crystal; symmetry; functional; result
C18H48Si4Sn; R3; r2SCAN+rVV10; "zz component of the Sn electric-field-gradient tensor in its principal axis system -2.03 ×10²¹ V/m²; EFG asymmetry (Sn) 0.00"
K4CeTb3S8; R-3m; r2SCAN+rVV10; "electron mass m* in the basal (ab) plane 0.61 m_0; electron m* (∥ c) 0.80 m_0"
CuTi6N4; Cmcm; r2SCAN meta-GGA; "Bader partial charge averaged over Cu sites -1.76 e; Bader partial charge averaged over Ti sites 1.54 e; Bader partial charge averaged over N sites -1.87 e"
ScRuAl; Pnma; r2SCAN meta-GGA; "Sc 3d PDOS at EF (states/eV/Sc atom) 0.50; Ru 4d PDOS at EF (states/eV/Ru atom) 0.56; Al 3p PDOS at EF (states/eV/Al atom) 0.44"
LiAlOS; Pmc2_1; r2SCAN + spin-orbit coupling; electronic band gap at the r2SCAN+SOC level 4.57 eV
Cs3CeY2Te6; C2/m; HSE06 hybrid DFT; calculated bandgap energy 2.0 eV
Ni3PtSi2; P4mm; HSE06 hybrid DFT; calculated energy gap including spin-orbit interaction 0.00 eV
RbPbPdF6; Imma; r2SCAN meta-GGA; "energy above the convex hull 37 meV per atom; energy of cohesion 3.66 eV atom⁻¹; density 5.31 g/cm³; formation energy with SOC -2.185 eV atom⁻¹"